Task: estimate the DFT-PBEsol result for Al3NP2 (Imm2) (at 15 GPa).
Answer: wavenumber of the lowest-lying optical phonon at the Brillouin zone centre (negative if imaginary) 108.5 cm⁻¹

Task: estimate the DFT-r2SCAN result for Ir2Cu (I4/mmm, tetragonal).
Answer: resistivity ρ at 300 K 11.8 μΩ-cm

Task: estimate the HISS result for RbErTe2 (R-3m).
Answer: largest atomic spin magnetic moment 3.013 Bohr magnetons

Q: What does PET-OMat-S (machine-learned potential) give for HfAgZn2 (Fm-3m)?
A: The E_f is -0.10 eV per atom.

Task: estimate the GFN1-xTB (tight binding) result for Ga5AlP2As4 (R3, rhombohedral).
Answer: elastic stiffness constant C44 23.86 GPa, Poisson's ratio νH in the Hill approximation 0.265, empirical Vickers hardness estimate 4.730 GPa, vL (polycrystal) 4.705 km s⁻¹, isotropic aggregate VS 2.662 km s⁻¹ and Debye temperature (elastic) 309.6 K

Q: What does AM05 give for Sc2SnSe4 (C2/m, monoclinic) (remark: doubtful: the gap is so narrow that the bands may be crossed or inverted)?
A: The calculated energy gap is 0.11 eV.

Task: estimate the DFT-PBEsol result for Ni2AuCd (P4/mmm, tetragonal).
Answer: E_f 0.02 eV per atom

Q: What does BEEF-vdW give for Rb2AuCl (P4/mmm, tetragonal)?
A: The calculated energy gap is 1.62 eV.

Q: What does PET-OMat-S (machine-learned potential) give for Ta3HfW2 (P4/mmm, tetragonal)?
A: The volume per atom is 18.1 Å3/atom.

Task: estimate the DFT-PBEsol result for HfZr5Ga3N3 (Cm, monoclinic).
Answer: wavenumber of the lowest-lying optical phonon at the Brillouin zone centre (negative if imaginary) 75.69 cm⁻¹

Task: estimate the PBEsol on HSE06 bands with spin–orbit coupling result for Mg3ZnO4 (P3m1, trigonal) (uniaxial [0001] strain of -1%).
Answer: direction-averaged μe at 300 K 184.3 cm2/V·s, electron mobility along the stress direction at 300 K 134.6 cm2/V·s and average μe perpendicular to the stress direction at T = 300 K 209.1 cm2/V·s

Task: estimate the DFT-HSE06 result for Pd5Sn (R32) (remark: without LO-TO splitting).
Answer: highest phonon wavenumber at q = 0 (without LO–TO splitting) 202 cm⁻¹